First-principles data

elemental silicon (Si), Ni_Si center, charge +1, spin 1/2, about C3v symmetry, nucleus: Si with 4 Si at 2.35 to 2.37 Å, 3.92 Å from the atom with the most spin, mean of 3 alike by PBEsol on HSE06 geometries (remark: sensitive to the k-mesh) → spin-up minus spin-down electron count in the atom's Voronoi cell 0.032 electrons
baddeleyite-type hafnium dioxide, N_i center, charge 0, spin 1/2, about C1 symmetry, nucleus: O with 3 Hf at 2.04 to 2.11 Å, 3.18 Å from the atom with the most spin by r²SCAN on HSE06 geometries → spin-up minus spin-down electron count in the atom's Voronoi cell 0.005 electrons
4H-carborundum, Vac_Si–As_Si, 4H polytype, charge -1, spin 1, on the quasi-cubic site of Si and the quasi-cubic site of Si, about C1 symmetry, nucleus: Si with 4 C at 1.83 to 1.90 Å, 1.83 Å from the atom with the most spin, the higher in isotropic coupling's size of 2 such by DD-PBE0 on HSE06 geometries → spin-up minus spin-down electron count in the atom's Voronoi cell 0.007 electrons
β-trisilicon tetranitride, Fe_i center, charge +1, spin 3/2, about S6 symmetry, nucleus: Si with 4 N at 1.72 to 1.76 Å, 3.47 Å from the atom with the most spin, mean of 6 alike by DD-PBE0 on HSE06 geometries → spin-up minus spin-down electron count in the atom's Voronoi cell 0.001 electrons
alpha-quartz silicon dioxide (No. 154), Mg_Si center, charge -1, spin 1/2, about C1 symmetry, nucleus: Si with 4 O at 1.56 to 1.64 Å, 3.65 Å from the atom with the most spin by HSE06 (remark: HSE06, which gave the structure, may spread the hole too far) → spin-up minus spin-down electron count in the atom's Voronoi cell 0.000 electrons